formula	symmetry	case	method	result
La2Te	I4/mmm	(103) surface, ending in Te over La	r2SCAN+rVV10	workfunction 3.52 eV
rhodonite (MnSiO₃)	P1̄	neutral oxygen vacancy (VO), site 2i at 0.19 0.45 0.9, O-rich	r2SCAN+U	defect formation enthalpy ΔHf 5.46 eV
MgIr2	P63/mmc	(0001) surface, ending in half a plane of Ir over Mg	r2SCAN meta-GGA	mean tensile surface stress (τ11 + τ22)/2 1.9 N/m
Y11Sn10	I4/mmm	(001) surface, ending in half a plane of Y over Sn	r2SCAN meta-GGA	workfunction 3.44 eV